First-principles data

* CuSnBi intermetallic (F-43m), Bi_Sn^{0}, supercell size: 24 atoms, reference: pure elements: PBEsol formation energy 0.24 eV
* Ti4C3Bi (R-3m), neutral Ti vacancy (6-fold site), 32-atom cell, from the pure elements: PBEsol formation energy 7.20 eV
* ScGa3Al2N6 (P-4m2), neutral O interstitial, 48-atom cell, from the pure elements: PBEsol formation energy -0.40 eV
* CdS (cadmium sulfide) (R3m), V_S^{0} (site 2 of 4), 32-atom supercell, Cd-rich conditions: r2SCAN+SOC (remark: doubtful: it includes the strain energy of another functional's geometry) formation energy 1.50 eV
* V2Ru5Ir intermetallic (Amm2), Va_Ir^{0}, supercell size: 32 atoms, reference: pure elements: PBEsol formation energy 3.16 eV
* Ra2ZrO4 (radium zirconium oxide) (I4/mmm), V_Zr^{0}, supercell size: 35 atoms, reference: pure elements: PBEsol formation energy 15.51 eV
* CaPdSeO6 (P312), H_i^{0}, supercell size: 27 atoms, reference: pure elements: r²SCAN formation energy -0.20 eV
* SrZn3Ga9 (P-1), neutral Ga vacancy (next to 8 Ga, 2 Sr and 2 Zn), 26-atom cell, from the pure elements: r²SCAN (remark: doubtful: it includes the strain energy of another functional's geometry) formation energy 0.04 eV
* Hf2Zr2C3O (R-3m), neutral C vacancy (next to 6 Hf), 32-atom cell, from the pure elements: r²SCAN formation energy 1.73 eV
* TiSnS3Se, V_Ti^{0} in a sheet, supercell size: 36 atoms, reference: pure elements: optB88-vdW (remark: doubtful: it includes the strain energy of another functional's geometry) formation energy 4.45 eV
* Ta4WRu3 intermetallic (I4/mmm), V_W^{0}, supercell size: 32 atoms, reference: pure elements: LDA (remark: doubtful: it includes the strain energy of another functional's geometry) formation energy 2.43 eV
* Cd2SeTe (Pmm2), V_Cd^{0} (site 1 of 6), supercell size: 24 atoms, reference: pure elements: r²SCAN formation energy 3.73 eV
* HPbSeBr (C2/m), neutral Pb vacancy, 24-atom cell, from the pure elements: HSE06 (remark: doubtful: it includes the strain energy of another functional's geometry) formation energy 2.23 eV
* Ga6AlAs6Sb (R3m), neutral As vacancy (site 5 of 6), 42-atom cell, from the pure elements: PBEsol formation energy 3.09 eV
* CsRbCd2P2 (cesium rubidium cadmium phosphide) (P-3m1), Cd_P^{0}, supercell size: 24 atoms, reference: pure elements: mBEEF (remark: doubtful: it includes the strain energy of another functional's geometry) formation energy 2.13 eV
* Ba3HfFe2O9 (barium hafnium iron oxide) (P-3m1), V_Fe^{0}, supercell size: 30 atoms, reference: pure elements: optPBE-vdW (remark: doubtful: it includes the strain energy of another functional's geometry) formation energy 6.00 eV
* Mg3InAlN4 (magnesium indium aluminum nitride) (Cc), V_N^{0} (next to 2 Al and 3 Mg), supercell size: 36 atoms, reference: pure elements: revTPSS (remark: doubtful: it includes the strain energy of another functional's geometry) formation energy 4.21 eV
* RuPdGa2 (Fm-3m), neutral Pd-on-Ga antisite, 32-atom cell, from the pure elements: PET-OMat-S (machine-learned potential) formation energy 0.45 eV
* Rb2Zn3O4 (rubidium zinc oxide) (C2/c), V_Zn^{0} (site 1 of 2), supercell size: 36 atoms, reference: pure elements: r2SCAN+D3(BJ) formation energy 4.66 eV
* α-SrGeP2O8, P_i^{0}, supercell size: 48 atoms, reference: pure elements: MACE-MPA-0 (machine-learned potential) formation energy 3.51 eV
* Zn6S3Se2Te (Cm), Te_i^{0}, supercell size: 36 atoms, reference: pure elements: LDA (remark: doubtful: it includes the strain energy of another functional's geometry) formation energy 2.48 eV
* Hf3ZrC2Te2 (P3m1), V_Zr^{0}, supercell size: 32 atoms, reference: pure elements: PBEsol formation energy 4.21 eV
* TiV5Sb2 (titanium vanadium antimonide) (P-4m2), Ti_V^{0} (site 1 of 2), supercell size: 32 atoms, reference: pure elements: PBEsol formation energy -0.10 eV
* RhPdCuAl intermetallic (F-43m), Cu_Al^{0}, supercell size: 32 atoms, reference: pure elements: HSE06 (remark: doubtful: it includes the strain energy of another functional's geometry) formation energy 3.08 eV